DFT results

Within RPBE//rev-vdW-DF2, the reaction Ta(N(CH3)2)2* → Ta(N(CH3)2)* + N(CH3)2* on N-terminated ε-TaN(10-11) (remark: this method puts whole depositions too far uphill) is found to have a reaction energy relative to isolated adsorbed species, without coadsorbate interactions of -0.13 eV.

The reaction [C4H10O3P]* + Ru(chd)(CO)3 → [C4H10O3P]Ru(chd)(CO)2* + CO (Ru(chd)(CO)3 = tricarbonyl(1,3-cyclohexadiene)ruthenium) at a full inhibitor layer of butylphosphonic acid (bound by BuPO3H2 + OH* → PC4H10O3* + H2O; 3.4 per nm²) on amorphous SiO2 with 4.1 OH per 100 Å² of surface (1.45 nm² cell) was studied in rev-vdW-DF2//r2SCAN+rVV10 (remark: not checked against measurements; one patch of a glass that a learned potential made; the slab has a lower form), where its ΔE_rxn (separated reactants → adsorbed products) equals 0.95 eV and its overall energy change of reaction from isolated reactants to isolated products equals 1.14 eV.

SiH2F* → SiHF* + H* on C49 TiSi2(021) (Si-terminated, a < c < b setting) was studied in RPBE//rev-vdW-DF2 (remark: not checked against measurements), where its reaction energy relative to isolated adsorbed species, without coadsorbate interactions equals -0.19 eV.

Within rev-vdW-DF2//r2SCAN+rVV10, the reaction aniline → C6H6N* + H* (by C-H scission) on bare W(110) (1.13 nm² cell) (remark: not checked against measurements) is found to have a ΔE_rxn (separated reactants → adsorbed products) of -3.28 eV.